Computed values

Tellurium incorporated on the antimony sublattice in ordered In0.5Al0.5P0.5Sb0.5 (space group Cc, #9) (substitution level 1/8) was studied in DFT-r2SCAN, where its a equals 8.588 angstrom, its cell parameter along the b axis equals 8.544 angstrom, its c lattice constant equals 7.257 angstrom, its mean dopant-site bond length (CN = 4) equals 2.838 angstrom and its change in average atomic volume equals 0.724 %.
The (11-20) surface of MgSn2As2 (space group R-3m) (4.0 Å film) was studied in rVV10 (remark: doubtful: the gap is so narrow that the bands may be crossed or inverted), where its calculated E_gap equals 0.02 eV.
The (10-10) surface of InBiO2 (space group R-3m) (8.7 Å film) was studied in DFT-PBEsol, where its density of states within about 0.2 eV of the Fermi energy equals 0.221 states/eV per atom.
Mo2NiRu3 (space group P3m1, #156) was studied in PET-OMat-S (machine-learned potential), where its formation energy equals 0.09 eV/atom.